DFT results

Formula; Space group; Case; Functional; Remark; Result; experiment
scandium indium gallium nitride (Sc2In3Ga3N8); No. 8; -; HSE06 hybrid DFT; -; "lattice parameter along the a axis 12.31 Å; unit-cell edge length b 3.394 Å; lattice constant c 11.83 Å"; -
strontium tin oxide (SrSnO3); No. 167; Si_Sn defect, 1 in every 8 substituted; WC; -; "computed largest eigenvalue gap in the neighborhood of the Fermi level 1.583 eV; computed highest occupied to lowest unoccupied eigenvalue gap 1.583 eV"; undoped SrSnO3 (orthorhombic perovskite, Pnma): band gap 4.27 eV (indirect)
Ag2AlInPd2Zr2; No. 115; neutral V_In defect, 32-atom supercell, referenced to the pure elements; DFT (PBEsol); -; formation energy E_f 2.83 eV; -
barium silver gallium germanide (BaAgGaGe2); No. 119; (100) slab, d_slab = 6.9 Å; DFT-LDA; -; work function φ 3.72 eV; -
Ag-Al compound AgAl5; No. 156; neutral V_Al defect (site 2 of 10), 48-atom host supercell; DFT (PBEsol); -; DOS within ~0.4 eV of E_F 0.373 states/eV per atom; -
titanium tungsten phosphide (TiWP2); No. 164; neutral V_Ti defect, 36-atom host supercell; r2SCAN meta-GGA; -; DOS within ~0.4 eV of E_F 0.457 states/eV per atom; -
Ti-Sn compound Ti5Sn4; No. 193; neutral V_Ti defect (7-fold site), titanium-rich, 36 atoms/cell; HSE06 hybrid DFT; doubtful: it includes the strain energy of another functional's geometry; formation energy E_f 1.43 eV; -
RbAlS2; C2; -; DFT (PBEsol); -; "shear modulus (VRH average) 6.38 GPa; VRH Young's modulus 16.89 GPa; VRH Poisson's ratio 0.323"; -
hafnium iron germanide (HfFe4Ge2); No. 136; (100) slab, d_slab = 6.9 Å; PBEsol+DMFT; -; "largest long-lived d-shell local moment in the paramagnetic state 2.499 Bohr magnetons; largest instantaneous d-shell magnetic moment 2.720 Bohr magnetons"; -
plutonium hydride (PuH3); No. 194; La_Pu defect, 1 in every 6 substituted; GAM; -; "DOS within ~0.4 eV of E_F 0.943 states/eV per atom; spin polarisation of the electronic states near the Fermi level 99.79 %; total spin magnetic moment of the cell 25 Bohr magnetons; maximum local spin moment 5.065 Bohr magnetons"; -
4H-SnS2; P63mc; Cd substituting for Sn, 1 in 18; r²SCAN+D3(BJ); -; "total spin magnetic moment of the cell 2 Bohr magnetons; maximum local spin moment 0.236 Bohr magnetons"; -
Mo-Pt-Cu compound MoPt2Cu; No. 123; Nb_Mo defect, 1 in every 8 substituted; r2SCAN meta-GGA; -; ΔE_sub -0.95 eV; -